DFT results

When the CH₃C(C)(CH₃)NH₂/Ir(111) adsorption system is calculated with rev-vdW-DF2, the total net Bader charge summed over the adsorbate atoms is -0.08 e, the work-function difference between the surface with and without the adsorbate, one adsorbate per 1.03 nm² is -1.42 eV and the highest unscaled harmonic adsorbate frequency ω_max is 3417 cm⁻¹.